Calculated properties

a-SiO2 (F coverage: 4.1 nm⁻²), reaction RuCp2 → Ru(C5H5)* + C5H5* (opening one of the surface's Si-O bonds; RuCp2 = bis(cyclopentadienyl)ruthenium), slab cell with a surface area of 1.45 nm²; r²SCAN+rVV10 (remark: not checked against measurements; one patch of a glass that a learned potential made; the slab has a lower form); ΔE_r for forming the adsorbed products from the non-interacting reactants: 2.66 eV
clean Cu(110), reaction MoO2Cl2 → MoO2Cl* + Cl* at a full inhibitor layer of (dimethylamino)trimethylsilane (bound by SiMe3(NMe2) → SiC5H14N* + ½ H2; 1.9 per nm²), surface cell area 1.08 nm², p = 10 Pa; transition-state theory on r²SCAN+rVV10 (remark: not checked against measurements; from a constrained structure, not a true saddle; the top may be a constrained point on the way into the layer; with estimated vibrations); activation energy of the reaction from the adsorbed state, from the local Arrhenius slope at 400 °C: 1.13 eV; log10(ν / s⁻¹) of the reaction out of the adsorbed state at 400 °C: 13.6; log10 of the forward rate constant from the adsorbed state (s⁻¹) at 400 °C: 5.1; log10 of the reverse rate constant in s⁻¹ at 400 °C: 2.6; lg(r_f / s⁻¹) per site, reverse reaction excluded, T = 400 °C: 4.0